Within TASK, V_P near the Al₂O₃/InP(001) interface with In termination (interface 1 (Al₂O₃ on the upper cation-terminated (001) face of InP), 8.0 Å into InP, bonded to 4 In) (remark: one site in one model; shallow levels aren't counted) is found to have a stable charge with the Fermi level at the VBM of InP of 1 e and a stable charge with the Fermi level at the CBM of InP of -1 e.